Within r2SCAN+rVV10, C12H10CuN4O4 in P21/c, no. 14 is found to have an E_VBM − E_VBM(opposite spin) of 0.11 eV and an energy of the other spin channel's band edge above the conduction band minimum of 0.83 eV.

Hf4In2BN in P-3m1, no. 164 was studied in r²SCAN, where its occupation n_2p per B atom equals 2.6, its centroid of the occupied B 2p PDOS (E_F = 0) equals -1.90 eV, its occupation n_2p per N atom equals 4.0 and its centroid of the occupied N 2p PDOS (E_F = 0) equals -5.88 eV.

Cs2VF6 in Immm, no. 71 was studied in r2SCAN+U, where its hydrostatic pressure coefficient of the energy gap equals -17.3 meV/GPa, its computed slope of E_g versus the natural logarithm of volume equals 0.31 eV, its computed volume deformation potential of the minimum direct band gap equals 0.23 eV, its volume dependence of the magnetic moment, ∂ln m/∂ln V equals 0.01 and its B equals 17.9 GPa.

Cs2Hg2PtBr8 in C2/m, no. 12 was studied in r2SCAN+rVV10, where its computed E_gap equals 1.96 eV.

C3H5N5 in P21/c, no. 14 was studied in r2SCAN+rVV10, where its compression modulus equals 16 GPa.

Within r²SCAN, SrAgGa2Si in Imm2, no. 44 is found to have a Fermi-level DOS projected onto Sr 4d orbitals (per eV per Sr atom) of 0.24, a Fermi-level DOS projected onto Ag 4d orbitals (per eV per Ag atom) of 0.056, a Fermi-level DOS projected onto Ga 4s orbitals (per eV per Ga atom) of 0.041, a Fermi-level DOS projected onto Ga 4p orbitals (per eV per Ga atom) of 0.21 and a Fermi-level DOS projected onto Si 3p orbitals (per eV per Si atom) of 0.21.

La6Ru3Te in P21/m, no. 11 was studied in r²SCAN, where its formation energy from the elements equals -0.58 eV/atom.

SrAuZn in Pnma, no. 62 was studied in r²SCAN, where its D(E_F) equals 0.55 per eV per atom.

Within r2SCAN+rVV10, La2HBr3 in C2/m, no. 12 is found to have an occupation n_4p per Br atom of 5.3 and an occupied Br 4p band centre relative to the VBM of -5.18 eV.

Within r2SCAN+rVV10, InTeSe in P21/c, no. 14 is found to have an elastic stiffness constant C46 of 4.7 GPa.

SrFe3Si2 in P63/mmc was studied in r²SCAN, where its bulk resistivity times mean free path along the axis where the product is largest equals 129 ×10⁻¹⁶ Ω m² and its transport spin polarization P_t equals 41 %.

Within r²SCAN, ZrTiSe in P4/nmm, no. 129 is found to have an elastic stiffness constant C11 of 158 GPa, an elastic stiffness constant C12 of 97.6 GPa, an elastic stiffness constant C13 of 59.0 GPa, an elastic stiffness constant C33 of 84.9 GPa, an elastic stiffness constant C44 of 37.4 GPa and an elastic stiffness constant C66 of 107 GPa.

Sc3Cu8In in P3m1 was studied in r²SCAN, where its formation energy from the elements equals -0.25 eV/atom.

Within r²SCAN, LaCo2GeB in I4mm, no. 107 is found to have a Co NQCC (absolute value) of 13.9 MHz, a highest Co NQR frequency of 2.78 MHz, an electric field gradient (EFG) V_zz at germanium nuclei of -1.03 ×10²¹ V/m², a Ge quadrupolar asymmetry parameter η_Q of 0.00, a Ge NQCC (absolute value) of 4.89 MHz and a highest Ge NQR frequency of 0.815 MHz.

Within r²SCAN, Ca2CuIn6Sn2 in P4/mmm, no. 123 is found to have a ⟨V_Bader⟩(Ca) of 14.4 Å³, a ⟨V_Bader⟩(Cu) of 16.5 Å³, a ⟨V_Bader⟩(In) of 26.9 Å³ and a ⟨V_Bader⟩(Sn) of 32.4 Å³.

Mo2Mn3Si in P63/mmc, no. 194 was studied in r²SCAN, where its magnetic moment per atom equals 0.00 μB per atom.

Within r²SCAN, Ti4VFe3 in P4/mmm, no. 123 is found to have an occupation n_3d per Ti atom of 2.9, a centroid of the occupied Ti 3d PDOS (E_F = 0) of -2.18 eV, an occupation n_3d per V atom of 3.9, a centroid of the occupied V 3d PDOS (E_F = 0) of -1.64 eV, an occupation n_3d per Fe atom of 7.0 and a centroid of the occupied Fe 3d PDOS (E_F = 0) of -2.00 eV.

Cu2PtSi in Immm, no. 71 was studied in r²SCAN, where its Cu–Cu nearest-neighbor distance equals 2.52 Å and its first-neighbor distance r(Pt–Si) equals 2.52 Å.

Within r²SCAN, Nb3VRu4 in P4/mmm, no. 123 is found to have an average interband ε₂ between 800 and 2500 nm of 46.

Within r2SCAN+rVV10 shifted to the HSE06 gap, Rb2PbZnCl6 in R-3 is found to have a n(0) of 1.85, a high-frequency dielectric constant of 3.43, a n(589 nm) of 1.90, a long-wavelength refractive-index anisotropy of 0.025, an optical anisotropy Δn (589 nm) of 0.028 and an Abbe value of 23.

Within r2SCAN with spin–orbit coupling, lithium hexafluorohafnate in P-31m, no. 162 is found to have a valence-band spin splitting of 0.00 meV, a valence-band spin-splitting constant of 0.00 eV Å, a split-off gap in the conduction band of 0.39 eV, a conduction-electron spin splitting of 0.00 meV and a spin-splitting coefficient α for conduction electrons of 0.00 eV Å.

Within r²SCAN, Mg5PdAu6 in Immm, no. 71 is found to have a Fermi-level DOS projected onto Pd 4d orbitals (per eV per Pd atom) of 0.27 and a Fermi-level DOS projected onto Au 5d orbitals (per eV per Au atom) of 0.053.

C8H12N2S2Zn2 in Cmc21, no. 36 was studied in r2SCAN+rVV10, where its Pugh's ductility index (B/G) equals 1.85, its speed of longitudinal sound waves equals 4.82 km/s, its S-wave velocity V_S equals 2.70 km/s, its average speed of sound equals 3.01 km/s, its Debye temp. equals 424 K and its minimum lattice thermal conductivity equals 1.3 W/m-K.

Sr2Ir3PdSn4 in P-4m2, no. 115 was studied in r²SCAN, where its average partial charge on strontium by Bader partitioning equals 1.44 e, its average partial charge on iridium by Bader partitioning equals -1.37 e, its average partial charge on palladium by Bader partitioning equals -0.64 e and its average partial charge on tin by Bader partitioning equals 0.47 e.

Tb4IrIn in F-43m, no. 216 was studied in r²SCAN, where its ⟨V_Bader⟩(Tb) equals 22.7 Å³, its ⟨V_Bader⟩(Ir) equals 33.7 Å³ and its ⟨V_Bader⟩(In) equals 34.5 Å³.

Within r²SCAN, ScPd6Au in P4/mmm, no. 123 is found to have an abs. cross section per particle volume (small sphere in water, 400–700 nm) of 13 μm²/μm³ and an abs. cross section per particle volume (small sphere in water, 700–1350 nm) of 5.5 μm²/μm³.

Within r²SCAN, Heusler Co2TaGa is found to have a G-modulus of 106 GPa, an elastic modulus of 275 GPa, a Poisson's coefficient ν of 0.29, a mass per unit volume of 11.8 g/cm^3, a B of 219 GPa and an A_U of 0.67.

Within r2SCAN+rVV10, BaNdAuSe2S in Cmcm, no. 63 (remark: 4f levels left out) is found to have a computed E_gap of 1.43 eV.

Within r²SCAN, Ta4C2N in R-3m, no. 166 is found to have a D(E_F) of 0.29 per eV per atom.

Within r²SCAN, Sr2Mg4InGe3 in P-4m2, no. 115 is found to have an In NQCC (absolute value) of 387 MHz and a highest In NQR frequency of 64.5 MHz.

Within r²SCAN, Lu3IrO7 in P21/m, no. 11 is found to have a hydrostatic pressure coefficient of the energy gap of -8.7 meV/GPa, a computed slope of E_g versus the natural logarithm of volume of 1.44 eV, a computed volume deformation potential of the minimum direct band gap of 1.35 eV, a volume dependence of the magnetic moment, ∂ln m/∂ln V of 0.22 and a B of 165 GPa.

NaTlZnF6 in P-31c, no. 163 was studied in HSE06, where its computed E_gap equals 4.93 eV.